According to r²SCAN+rVV10, the band of the antisymmetric deformation of CH3 bonded to Si (2 modes per cell) at the reacting site after the step O-H* + SiMe2(NMe2)2 → O-SiMe(NMe2)2* + CH4 on a-SiO2 (4.1 OH/nm²) (1.5 nm² cell) (remark: not checked against measurements; one small patch, and a learned potential made the glass; the product may have lower forms) has an integrated IR absorption intensity per cell, polarised along the surface normal of 2.9 km/mol.